(0001) cleavage through a layer of interstitial He in Co (P63/mmc) (helium sheet concentration 4.78/nm², equivalent to 1 in every 4 primitive planar cells, neutral supercell, split at an interlayer distance of 1.98 Å) was studied in r2SCAN+rVV10 on rescaled PBEsol geometries (remark: not checked against measurements), where its relaxed ΔW_sep per He atom (bulk-to-surface E_seg, negative if embrittling) equals -4.77 eV, its relative change in relaxed work of separation with respect to the pure crystal equals -71.3 % and its relaxed work of separation W_sep (both surfaces combined) equals 1.456 J m⁻².